Compound & Space group & Method & Computed energy gap [eV] \\
\hline
Sc-Mo compound ScMo & Pm-3m, No. 221 & DFT-r2SCAN & 0.00 \\